DFT results

r2SCAN gives the neutral Va_Pt defect (next to 12 Pt) in cubic AlPt7 (No. 225) (32-atom cell) a mean outward shift of the defect site's first shell of neighbours of -0.062 Å and a largest shift of a host atom of 0.062 Å.
HSE06 predicts that tetragonal NiPd5 (No. 123) (remark: doubtful: it includes the strain energy of another functional's geometry) has a formation energy of -0.14 eV/atom.